First-principles data

| Compound | Space group | Case | Functional | Remark | Electron affinity [eV] | experimental value |
|---|---|---|---|---|---|---|
| GeSi3 | Fmm2 | (100) surface, 5.8 Å film, hydrogen-capped | DFT (LDA) | - | 3.32 | - |
| CdI2-type NiO2 | - | two-dimensional crystal, 2 layers thick | DFT-r2SCAN | - | 7.26 | - |
| Ga2BSbAs2 | P3m1 | (11-20) surface, 3.9 Å thick | DFT-r2SCAN | - | 3.80 | - |
| TiRhCl6 | C2 | two-dimensional crystal, 1 monolayer | PBE+D3(BJ) | doubtful: the cell's symmetry or starting geometry may have kept it from a lower structure | 5.17 | - |
| KF | Fm-3m | (110) surface, 11.3 Å thick | DFT-PBEsol | - | 0.82 | - |
| PbSn4SeTe4 | I4mm | (110) surface, 12.8 Å film | DFT-PBE | - | 3.69 | - |
| geikielite (MgTiO3) | R-3 | (0001) surface, 9.2 Å thick | DFT-PBE | - | 2.24 | - |
| KH | Fm-3m | (001) surface, 11.2 Å film | DFT-PBEsol | doubtful: the cell, or its vacuum, may be too small for this result | 0.71 | - |
| Pb2TiSnO6 | Amm2 | (010) surface, 12.0 Å thick | DFT (LDA) | - | 3.76 | - |
| B-Ta2O5 | - | (001) surface, 5.4 Å thick | optB86b-vdW | - | 4.94 | Ta2O5 (phase not stated): electron affinity 3.3 eV |
| Pb4SnSe5 | R-3m | (010) surface, 8.6 Å thick | DFT (LDA) | - | 4.04 | - |
| HfSeS | Cm | two-dimensional crystal, 1 monolayer | r²SCAN+D3(BJ) | - | 4.98 | - |
| zincblende BP | - | (110) surface, 9.6 Å thick | DFT-PBE | - | 5.08 | - |
| HfPt3S3Se5 | - | two-dimensional crystal | DFT-PBEsol | doubtful | 4.80 | - |
| ordered Hf0.5Zr0.5O2 | P21/c | (010) surface, 4.8 Å thick | DFT-PBEsol | - | 3.28 | - |
| Y2O3 | R-3c | (0001) surface, 12.7 Å thick | HSE06@PBE | - | 0.96 | Y2O3 (Ia-3): electron affinity 1.84 eV |